At the PET-OMat-S+D3(BJ) (machine-learned potential) level, InGa4Sb5 (space group I-4m2) shows a K_0 of 48 GPa.
At the GGA-PBEsol level, In₅AlN₄As₂ (space group P3m1, No. 156) shows an elastic constant C44 of 25.28 GPa, a VRH Poisson's ratio of 0.331, a theoretical Vickers hardness (H_v, empirical model) of 5.652 GPa, a longitudinal wave speed c_L in a polycrystal of 4.919 km/s, a transverse wave speed c_T in a polycrystalline solid of 2.474 km/s and a Debye temperature (elastic) of 313.7 K.
According to MACE-MPA-0 (machine-learned potential), RhPd (space group P3̄m1, No. 164) has a V/N of 14.8 Å3/atom.
According to r²SCAN, ZrNi₂In (space group P6₃/mmc, No. 194) has an electronic DOS in a window of about ±0.2 eV centered on the Fermi energy of 0.613 states/eV per atom.
According to GGA-PBEsol, Pd₂Al (space group C2/m, No. 12) has a V/N of 14.4 Å3/atom.
At the vdW-DF3-opt1 level, ZnIn2SnAs4 (space group I-42m) shows a calculated band gap E_g of 0.00 eV.
At the OFR2 level, LiMgLaPd₂ (space group I4̄m2, No. 119) shows a V/N of 19.9 Å3/atom.
At the PET-OMat-S (machine-learned potential) level, CuAuIn (space group Imma, No. 74) shows a G_VRH of 27.51 GPa, a Young's modulus (Voigt–Reuss–Hill average) of 74.10 GPa, a VRH Poisson's ratio of 0.347, a longitudinal wave speed c_L in a polycrystal of 3.334 km/s, a transverse wave speed c_T in a polycrystalline solid of 1.615 km/s and a Debye temperature (elastic) of 200.1 K.